Calculated properties

r²SCAN run on a-In-Zn-O (cation ratio In:Zn = 1:5), O atom (bonded to 1 In and 3 Zn; 2.88 Å from the defect) at an O vacancy holding one H (charge -1; as H on metal; the missing O was bonded to 2 In and 2 Zn; nearest metals Zn at 1.8 Å, In at 2.3 Å, In at 2.4 Å, Zn at 2.7 Å and Zn at 3.6 Å) (remark: such values missed their lab check; a learned potential made the glass; it may ionize in a larger cell; metals trap two of the electrons, and in HSE06 such forms are almost never as stable as charge +1) finished: ¹⁷O quadrupole coupling constant (C_Q) = 1.86 MHz, η_Q = 0.63
optB86b-vdW on r2SCAN geometries run on HfB2 (P6/mmm), vacancy-assisted nickel migration, substitutional on the Hf site, paired with V_Hf (remark: not checked against measurements; a lower path may be missing; activation energies built on it missed their lab check) finished: migration energy in the (001) plane = 4.21 eV, highest saddle-point energy for solute jumps, relative to the most stable solute–vacancy pair = 4.21 eV